DFT results

r2SCAN+rVV10 gives Ba2BiAlS5 (Pnma) an elastic constant (C11) of 74.7 GPa, an elastic constant (C12) of 20.4 GPa, an elastic constant (C13) of 14.6 GPa, an elastic constant (C22) of 76.4 GPa, an elastic constant (C23) of 34.2 GPa and an elastic constant (C33) of 45.0 GPa.
DFT (r2SCAN) gives La2RhIrGa4 (Amm2) a mean Bader basin volume (La) of 22.1 Å³, a mean Bader basin volume (Rh) of 21.3 Å³, a mean Bader basin volume (Ir) of 24.0 Å³ and a mean Bader basin volume (Ga) of 18.1 Å³.
r2SCAN+rVV10 predicts that Sr2ScBi2 (Ibam) has a calculated least direct gap of 0.46 eV and a calculated band gap with spin-orbit coupling of 0.25 eV.
DFT (r2SCAN) predicts that La3CoAlS7 (P6_3) has an electrons per atom (filled shells, La 5d) of 1.7, an electrons per atom (filled shells, La 4f) of 0.2, a band centre from the valence band top (filled shells, La 4f) of -1.71 eV, an electrons per atom (filled shells, Co 3d) of 7.4, a band centre from the valence band top (filled shells, Co 3d) of -2.47 eV and an electrons per atom (filled shells, Al 3p) of 1.6.